Simulation summary

Crystal, System, Theory, Remark, top-interface CBO shift from the stoichiometric-interface value [eV]
short-circuited TiN(111)/Pca2_1-ZrO2(001)/TiN(111) heterostructure with each electrode terminated by its Ti plane, "8 cation planes thick, rock-salt TiN strained to fit the film, abrupt single-domain model, polarization counted from cubic fluorite, with 1/2 N added for each outermost cation at its top interface, polarized away from the top interface", RPBE on r²SCAN+rVV10 geometries, "not checked against measurements; a band edge is near the Fermi level in r2SCAN+rVV10, so carriers may spill into the film; electrons in the film probably pin an interface's barrier; a band edge is near the Fermi level in r2SCAN+rVV10, so carriers may spill into the film in the reference capacitor; electrons in the film probably pin an interface's barrier in the reference capacitor", 0.10